compound & symmetry & case & theory & volume [Å^3/atom] \\
\hline
MoO$_6$Te & Cmcm, orthorhombic & - & PET-MAD-S 1.6 (machine-learned potential) & 13.6 \\
Na$_3$S$_3$SbSe & R3m, rhombohedral & -0.75% biaxial strain in the (0001) plane & r2SCAN & 23.8 \\